When Ti substituting for Ba in Ruddlesden-Popper Ba2ZrO4 (I4/mmm) (1 in 10) is calculated with PBEsol+SOC (remark: doubtful: the moment doesn't fit the electron count, so bands are partly filled on this k-mesh), the total spin moment per cell is 1.782 μB, the maximum spin magnetic moment on a single atom is 0.834 μB and the magnitude of the largest atomic orbital magnetic moment is 0.028 μB.

When rhombohedral Al3Au8 (R-3c, No. 167) is calculated with optB86b-vdW (remark: doubtful: it includes the strain energy of another functional's geometry), the formation energy from the elements is -0.29 eV/atom.

When monoclinic In3PSb2 (Cm, No. 8) is calculated with MACE-MPA-0 (machine-learned potential), the polycrystalline shear modulus in the Voigt-Reuss-Hill approximation is 17.88 GPa, the VRH-averaged elastic modulus E is 47.35 GPa, the polycrystalline Poisson's ratio ν (Hill average) is 0.324, the empirically estimated Vickers hardness is 2.700 GPa, the isotropic aggregate V_P is 3.620 km s⁻¹ and the isotropic aggregate V_S is 1.846 km s⁻¹.

We ran PBEsol on monoclinic GaCd2LiSe3S (Cm, No. 8) and found that its formation energy from the elements is -0.75 eV/atom.